formula & symmetry & method & remark & alloy formation enthalpy from the Pmm2 parent compounds Ga$_3$AlPAs$_3$ and Ga$_3$AlPBi$_3$ [meV atom⁻¹] \\
\hline
Ga$_3$AlPBiAs$_2$ & Pm, #6 & r²SCAN+rVV10 & doubtful: it includes the strain energy of another functional's geometry & 36.44 \\
Ga3AlPBi2As & Pmm2 & HSEsol+SOC & doubtful: it includes the strain energy of another functional's geometry & 56.18 \\